DFT results

compound & symmetry & theory & ρ$_{calc}$ [g cm⁻³] & energy relative to competing phases [meV/atom] & cohesive energy of the solid [eV/atom] & measured \\
\hline
copper(II) tetrachloroaluminate & P2$_1$/c & r²SCAN & 2.19 & 13 & 3.44 & - \\
matlockite-type calcium hydride bromide & - & GGA-PBE & 3.01 & -28 & 3.20 & density = 3.41 g/cm³ (PbFCl type) \\